{"formula": "cubic V3Ni2Si", "sg": "Fd-3m", "xc": "PBEsol", "total magnetic moment per atom [μB/atom]": 0.00}